| crystal | space group | case | method | summed spin population Σρ(Al) [electrons] | summed spin population Σρ(C) [electrons] | summed spin population Σρ(O) [electrons] |
|---|---|---|---|---|---|---|
| alpha-Al2O3 | R-3c | C on O's site, charge 0, spin 1, about C2 symmetry | HSE06 hybrid DFT | 0.20 | 1.43 | 0.36 |